Calculated properties

triclinic C$_5$H$_{11}$NO$_5$S (P$\bar{1}$)
functional: r²SCAN+rVV10
mean Bader charge on carbon atoms: 0.45 e
mean Bader charge on hydrogen atoms: 0.15 e
mean Bader charge on oxygen atoms: -1.26 e
mean Bader charge on nitrogen atoms: -1.42 e
mean Bader charge on sulfur atoms: 3.85 e

triclinic PuH$_2$Cl$_8$ (P$\bar{1}$)
functional: r²SCAN+rVV10
effective mass of holes at 4° to the bc-plane normal: 2.6 m₀
m$_h$* (4° from b): 4.8 m₀
m* of holes at 2° from the normal to (001): 26 m₀

orthorhombic Np$_2$PdNaS$_4$ (Cmcm)
functional: r2SCAN
shortest Pd–S bond length: 2.44 Å
shortest Np–S bond length: 2.72 Å
shortest Na–S bond length: 2.96 Å

triclinic C$_{14}$H$_{19}$NO$_3$S (P$\bar{1}$)
functional: r²SCAN+rVV10
shortest C–H bond length: 1.08 Å
shortest C–O bond length: 1.36 Å
d$_{NN}$(C–C): 1.38 Å
shortest O–S bond length: 1.44 Å
shortest C–N bond length: 1.48 Å

monoclinic AgTiO$_5$As (C2/c)
functional: r²SCAN + SOC
SOC-induced valence-band spin splitting: 0.00 meV
k-linear spin-splitting coefficient of the valence band: 0.00 eV Å
energy separation of the spin-split conduction bands: 0.00 meV
spin-splitting parameter α of the conduction band: 0.00 eV Å

Cu2PtSe4 (Imma)
functional: r2SCAN
shortest Cu–Se bond length: 2.37 Å
shortest Pt–Se bond length: 2.51 Å

Na5GaPb2 (P21/m)
functional: r2SCAN
mean atoms-in-molecules (AIM) basin volume for Na: 12.8 Å^3
mean atoms-in-molecules (AIM) basin volume for Ga: 42.4 Å^3
mean atoms-in-molecules (AIM) basin volume for Pb: 71.3 Å^3

rhombohedral Mg$_3$IO$_6$ (R$\bar{3}$)
functional: r²SCAN + SOC
SOC-induced valence-band spin splitting: 0.00 meV
k-linear spin-splitting coefficient of the valence band: 0.00 eV Å
energy separation of the spin-split conduction bands: 0.00 meV
spin-splitting parameter α of the conduction band: 0.00 eV Å

tetragonal Ir$_4$LaGe$_2$ (P4$_2$/mnm)
functional: r2SCAN
imaginary part of the interband dielectric function at 3 eV: 18
imaginary part of the interband dielectric function at 5 eV: 9.3

CsYbS2 (R-3m)
functional: r²SCAN+rVV10
DOS(E$_F$): 0.41 per eV per atom

monoclinic Al$_2$AuLa$_8$ (C2/m)
functional: r2SCAN
occupation n_5d per La atom: 2.3
occupied La 5d band center relative to the Fermi level: -1.27 eV
occupation n_4f per La atom: 0.1
occupied La 4f band center relative to the Fermi level: -0.90 eV
occupation n_5d per Au atom: 9.5
occupied Au 5d band center relative to the Fermi level: -5.15 eV

cubic GaPtNb (F$\bar{4}$3m)
functional: r2SCAN
Pugh's ratio B/G: 2.44
speed of longitudinal sound waves: 5.09 km s⁻¹
transverse sound velocity: 2.62 km s⁻¹
mean acoustic wave velocity: 2.93 km s⁻¹
Debye characteristic temperature: 332 K
κ$_L$,min: 0.83 W m⁻¹ K⁻¹